Computed values

At the PET-OMAD-S (machine-learned potential) level, ordered Mg0.4Cd0.6S in R3m (+1.5% equibiaxial strain in (0001), other strain components zero) shows an elastic strain energy of 4.363 meV/atom and an average in-plane stress (tensile positive) of 1.887 GPa.
According to r²SCAN+rVV10, InGeTe in R-3m (same cell size and shape as InSnTe) has a lowest ω_opt(Γ) (< 0 if imaginary) of 29.62 cm-1.
At the r²SCAN+D3(BJ) level, HfMo3S6Te2 in P3m1 (remark: without LO-TO splitting) shows an ω_max(Γ) of 437 cm-1.
At the PBEsol+DMFT level, Nb2IrAl3 in P63/mmc shows a maximum long-time d-shell magnetic moment in the paramagnetic phase of 0.086 Bohr magnetons, an instantaneous d-shell moment (maximum over sites) of 1.746 Bohr magnetons and a ratio of the quasiparticle effective mass to the band mass of 1.079.
According to DFT (PBEsol), Zr4Hf3TiGe4 in I-42m has a cell volume per atom of 18.9 Å³ per atom.
According to r²SCAN+D3(BJ), ZnAsS3 in C2/m (+1% isotropic strain within the (001) plane) has a lowest ω_opt(Γ) (< 0 if imaginary) of 50.24 cm-1.
At the HSE12s level, CaCo2O6 in P-31m (+0.75% strain applied along the [11-20] axis) (remark: doubtful: the run may have ended in a false, metastable or unconverged electronic or spin state) shows a calculated electronic band gap of 0.47 eV.
According to rVV10, Ga2Sb2Te5Se in Cm (remark: doubtful) has a me* of 0.27 m_e.